crystal	system	functional	remark	¹¹⁵In C_Q [MHz]
amorphous InGaZnO4 (cooled at 270 K/ps)	In atom (bonded to 6 O; 3.61 Å from the defect) at an O vacancy (charge 0; the missing O was bonded to 2 In, 1 Ga and 1 Zn; nearest metals Ga at 1.6 Å, In at 1.9 Å, Zn at 2.0 Å, In at 2.3 Å and In at 3.6 Å)	LAK on r2SCAN geometries	such values missed their lab check, which had only other elements; a learned potential made the glass	107